Computed values

crystal; case; method; remark; impurity segregation energy with respect to the substitutional position in bulk Mo (negative = attractive) [eV]
Sb at the Σ9 symmetric tilt boundary with GB plane (221) and tilt axis [1-10] in bcc Mo; Mo substitutional site, 1.1 Å off the boundary plane, 1 solute/0.89 nm²; r2SCAN; this method missed its lab check; -0.65